Simulation summary

Task: estimate the rev-vdW-DF2 result for InGa3S4 (space group P3m1) (on the lattice of InGa3Se4).
Answer: hole effective mass (harmonic mean over directions) 0.566 mₑ

Task: estimate the PBE result for MgCdTe$_{2}$ (space group R3m, rhombohedral) (-2% (0001) biaxial strain).
Answer: hole effective mass (harmonic mean over directions) 0.267 mₑ

Q: What does LAK give for Ti2CSi (space group R-3m) (+1.6% biaxial strain in the (0001) plane)?
A: The mean density of states in a window of roughly ±0.2 eV centred on E$_{F}$ is 0.436 states/eV per atom and the mean carrier speed at the Fermi energy is 4.535 10⁵ m/s.

Q: What does PET-MAD-S 1.6 (machine-learned potential) give for Pb3SSe2 (space group P-3m1)?
A: The formation energy per atom is -0.69 eV atom⁻¹.

Q: What does PBEsol give for Mg2SiO4 (space group Fd-3m) (-2.4% uniaxial strain along [110])?
A: The average electron effective mass is 0.39 mₑ.

Task: estimate the PBE+D3(BJ) result for Pt$_{2}$SSe$_{2}$Te (space group P3m1, trigonal).
Answer: mean atomic volume 20.3 Å3/atom

Q: What does r2SCAN give for Mg2GeSiO6 (space group Cc) (+1.2% uniaxial strain along [010])?
A: The lattice constant a is 10.24 angstrom, the unit-cell edge length b is 8.930 angstrom, the unit-cell parameter c is 5.372 angstrom, the crystal density is 3.591 g/cm3, the average nearest-neighbor distance is 1.741 angstrom and the distance from silicon to the closest atom in its first coordination shell is 1.609 angstrom.

Q: What does MACE-MPA-0 (machine-learned potential) give for tetragonal perovskite lead titanate (-2% (110) biaxial strain)?
A: The strain energy E$_{s}$ is 5.999 meV per atom and the mean in-plane stress σ$_{∥}$ (positive = tensile) is -3.368 GPa.

Task: estimate the HSE06@PBE result for AlGaZnO$_{4}$ (space group Imma, orthorhombic).
Answer: computed minimum vertical band gap 5.073 eV

Q: What does GW (G0W0 from PBE) give for rock-salt yttrium nitride?
A: The computed E$_{gap}$ is 0.62 eV.
Experiment gives YN (Fm-3m) a band gap of 1.5 eV.

Task: estimate the PBEsol result for Sn$_{2}$SSe (space group R$\bar{3}$m, rhombohedral).
Answer: lowest zone-center optical phonon frequency (negative if imaginary) 34.00 cm-1

Task: estimate the PET-MAD-S 1.6 (machine-learned potential) result for Au$_{2}$Ag$_{3}$Pd$_{3}$ (space group P4mm, tetragonal).
Answer: bulk modulus B 121 GPa

Task: estimate the PBE result for IrCuAl$_{2}$ (space group P4/mmm, tetragonal) (-1% (100) biaxial strain) (remark: without LO-TO splitting).
Answer: highest phonon wavenumber at q = 0 (without LO–TO splitting) 385 cm-1

Q: What does SevenNet-l3i5 (machine-learned potential) give for Co$_{3}$Ni$_{2}$Ag (space group P$\bar{3}$m1, trigonal)?
A: The lowest zone-center optical phonon frequency (negative if imaginary) is 44.04 cm-1.

Q: What does PET-OMAD-S (machine-learned potential) give for Cu$_{2}$ZnHfS$_{4}$ (space group I$\bar{4}$, tetragonal)?
A: The lowest zone-center optical phonon frequency (negative if imaginary) is 67.09 cm-1.

Q: What does PBE give for MgZn$_{5}$O$_{6}$ (space group R3, rhombohedral) (+2% biaxial strain parallel to (0001), zero out-of-plane strain)?
A: The average electron effective mass is 0.18 mₑ.

Task: estimate the PBE result for Sc$_{2}$In$_{3}$GaN$_{6}$ (space group P4mm, tetragonal) (uniaxial [001] strain of +2.4%, laterally clamped).
Answer: average nearest-neighbor distance 2.230 angstrom, distance from scandium to the closest atom in its first coordination shell 2.123 angstrom and longest Sc bond length in the first coordination shell 2.487 angstrom

Task: estimate the PBE result for DyTbNi2Sb2 (space group P63/mmc).
Answer: lattice constant a 4.315 angstrom and unit-cell parameter c 15.71 angstrom

Q: What does r2SCAN give for chalcopyrite copper gallium diselenide (+2.4% biaxial strain parallel to (001), zero out-of-plane strain)?
A: The average nearest-neighbor distance is 2.457 angstrom, the distance from gallium to the closest atom in its first coordination shell is 2.465 angstrom and the longest Ga bond length in the first coordination shell is 2.465 angstrom.

Q: What does PBE give for orthorhombic zinc silicon nitride (ε_[010] = +1.5%, uniaxial)?
A: The mean atomic volume is 10.6 Å3/atom.

Q: What does PBE give for NbTi$_{3}$Si$_{4}$ (space group Pmmm, orthorhombic) (remark: doubtful: it includes the strain energy of another functional's geometry)?
A: The formation energy per atom is -0.48 eV atom⁻¹.

Q: What does SevenNet-l3i5 (machine-learned potential) give for C54-titanium disilicide (+3% biaxial strain parallel to (010), zero out-of-plane strain)?
A: The strain energy E$_{s}$ is 29.64 meV per atom and the mean in-plane stress σ$_{∥}$ (positive = tensile) is 10.17 GPa.

Q: What does LDA (VWN) give for HfSSe (space group C2/m, monoclinic) (remark: doubtful: the gap is so narrow that the bands may be inverted)?
A: The average electron effective mass is 0.40 mₑ.

Task: estimate the PBEsol result for Cd$_{2}$SnGeO$_{6}$ (space group R3, rhombohedral) (same cell size and shape as Cu$_{2}$SnGeO$_{6}$) (remark: without LO-TO splitting).
Answer: highest phonon wavenumber at q = 0 (without LO–TO splitting) 847 cm-1